First-principles data

With DFT-r2SCAN, we obtain for a neutral Ge vacancy in IrGe4 (space group P3121) (site 3b at 0.07 0 5/6, Ge-rich) a formation energy without structural relaxation of 1.19 eV and a ΔM<sub>net</sub> of 0.0 μ_B.
Calculations on a neutral Hf vacancy in HfPtSi (space group Pnma) (Hf-rich) with DFT-r2SCAN yield a formation energy without structural relaxation of 3.95 eV and a ΔM<sub>net</sub> of 0.0 μ_B.
With DFT-r2SCAN, we obtain for a neutral missing oxygen atom (V<sub>O</sub>) in orthorhombic Ca<sub>3</sub>SiO (space group Imma) (O-rich conditions) a formation energy without structural relaxation of 7.43 eV and a ΔM<sub>net</sub> of 0.0 μ_B.
With r2SCAN+rVV10, we obtain for a neutral missing silver atom (Va<sub>Ag</sub>) in monoclinic AgVP<sub>2</sub>S<sub>6</sub> (space group P2/c) (Ag-rich conditions) a formation energy without structural relaxation of 1.24 eV.
With DFT-r2SCAN, we obtain for a neutral missing yttrium atom (V<sub>Y</sub>) in tetragonal intermetallic Y<sub>5</sub>PdAl<sub>4</sub> (space group P4/mmm) (lattice site 1a (0 0 0), μ_Y at the Y-rich limit) a formation energy without structural relaxation of 2.18 eV and a ΔM<sub>net</sub> of 0.0 μ_B.
With DFT-r2SCAN, we obtain for a neutral missing phosphorus atom (V<sub>P</sub>) in orthorhombic BaCu<sub>2</sub>P<sub>4</sub> (barium copper phosphide) (space group Fddd) (P-rich conditions) a formation energy without structural relaxation of 1.95 eV and a ΔM<sub>net</sub> of 0.0 μ_B.
With DFT-r2SCAN, we obtain for a neutral missing oxygen atom (V<sub>O</sub>) in hexagonal CaTa<sub>4</sub>O<sub>11</sub> (calcium tantalum oxide) (space group P6<sub>3</sub>22) (Wyckoff position 4f (1/3, 2/3, 0.03), O-rich conditions) a formation energy without structural relaxation of 5.80 eV and a ΔM<sub>net</sub> of 0.0 μ_B.
With DFT-r2SCAN, we obtain for a neutral missing sulfur atom (V<sub>S</sub>) in graţianite (Bi<sub>2</sub>MnS<sub>4</sub>) (Wyckoff position 4i (0.17, 0, 0.68), S-rich limit) a formation energy without structural relaxation of 2.44 eV and a ΔM<sub>net</sub> of 0.0 μ_B.
With DFT-r2SCAN, we obtain for a neutral missing zirconium atom (V<sub>Zr</sub>) in tetragonal dizirconium silicide (Zr<sub>2</sub>Si) (space group I4/mcm) (Zr-rich conditions) a formation energy without structural relaxation of 4.58 eV.
With DFT-r2SCAN, we obtain for a neutral missing nickel atom (V<sub>Ni</sub>) in tetragonal intermetallic SrNi<sub>4</sub>Sn<sub>2</sub> (space group I4/mcm) (Ni-rich conditions) a formation energy without structural relaxation of 0.62 eV and a ΔM<sub>net</sub> of 0.0 μ_B.
Calculations on a neutral missing cobalt atom (V<sub>Co</sub>) in cubic intermetallic FeCo<sub>3</sub> (space group Fm-3m) (8c site (0.25, 0.25, 0.25), under Co-rich conditions) with DFT-r2SCAN yield a formation energy without structural relaxation of 1.97 eV and a ΔM<sub>net</sub> of -1.9 μ_B.
With DFT-r2SCAN, we obtain for a neutral missing aluminum atom (V<sub>Al</sub>) in orthorhombic BaAl<sub>4</sub>O<sub>7</sub> (barium aluminum oxide) (space group Pmn2<sub>1</sub>) (Al-rich growth, Wyckoff site 4b at x = 0.25, y = 0.18, z = 0.47) a formation energy without structural relaxation of 13.70 eV and a ΔM<sub>net</sub> of 1 μ_B.
With DFT-r2SCAN, we obtain for a neutral missing boron atom (V<sub>B</sub>) in ReB2-type ruthenium diboride (space group P6<sub>3</sub>/mmc) (B-rich conditions) a formation energy without structural relaxation of 0.75 eV and a ΔM<sub>net</sub> of 0.0 μ_B.
Calculations on a neutral F vacancy in Al2SiO4F2 (space group Pnma) (F-rich) with DFT-r2SCAN yield a formation energy without structural relaxation of 7.06 eV and a ΔM<sub>net</sub> of 1 μ_B.
Calculations on a neutral Fe vacancy in FeMo3S4 (space group P-1) (Fe-rich) with DFT-r2SCAN yield a formation energy without structural relaxation of 0.36 eV.
With DFT-r2SCAN, we obtain for a neutral missing nickel atom (V<sub>Ni</sub>) in gamma-Ni<sub>31</sub>Si<sub>12</sub> (2c site (0, 0, 0.4), under Ni-rich conditions) a formation energy without structural relaxation of 1.04 eV and a ΔM<sub>net</sub> of 0.0 μ_B.
Calculations on a neutral missing sulfur atom (V<sub>S</sub>) in monoclinic strontium thiocyanate (Sr(SCN)<sub>2</sub>) (space group C2/c) (S-rich conditions) with DFT-r2SCAN yield a formation energy without structural relaxation of 1.57 eV and a ΔM<sub>net</sub> of 0.0 μ_B.
With DFT-r2SCAN, we obtain for a neutral Ge vacancy in BaRh2Ge2 (space group I4/mmm) (Ge-rich) a formation energy without structural relaxation of 2.98 eV and a ΔM<sub>net</sub> of 0.0 μ_B.
With DFT-r2SCAN, we obtain for a neutral missing oxygen atom (V<sub>O</sub>) in orthorhombic C5A3 (Ca<sub>5</sub>Al<sub>6</sub>O<sub>14</sub>) (space group Cmc2<sub>1</sub>) (lattice site 4a (0 0.13 0.67), μ_O at the O-rich limit) a formation energy without structural relaxation of 6.73 eV and a ΔM<sub>net</sub> of 0.0 μ_B.
Calculations on a neutral missing magnesium atom (V<sub>Mg</sub>) in D019 MgCd<sub>3</sub> (Mg-rich conditions) with DFT-r2SCAN yield a formation energy without structural relaxation of 0.45 eV.
With DFT-r2SCAN, we obtain for a neutral missing silicon atom (V<sub>Si</sub>) in hR3-calcium disilicide (Si-rich conditions) a formation energy without structural relaxation of 2.75 eV.
Calculations on a neutral missing sulfur atom (V<sub>S</sub>) in orthorhombic Ba<sub>3</sub>BPS<sub>7</sub> (space group Pnma) (4c site (0.47, 0.25, 0.92), under S-rich conditions) with r2SCAN+rVV10 yield a formation energy without structural relaxation of 2.19 eV and a ΔM<sub>net</sub> of 0.0 μ_B.
With DFT-r2SCAN, we obtain for a neutral missing aluminum atom (V<sub>Al</sub>) in tetragonal lanthanum aluminum germanide (LaAlGe) (space group I4<sub>1</sub>md) (Al-rich conditions) a formation energy without structural relaxation of 0.71 eV.
With DFT-r2SCAN, we obtain for a neutral Se vacancy in Sc2SiSe (space group Cmcm) (Se-rich) a formation energy without structural relaxation of 4.44 eV and a ΔM<sub>net</sub> of 0.0 μ_B.